Computed values

Compound, Symmetry, Functional, Energy measured from that of the Imma ordering with an unlike-pair fraction of 46% [meV/atom]
orthorhombic MgAg₂TeSe₄, Cmmm, PET-OMAD-S (machine-learned potential), 103.7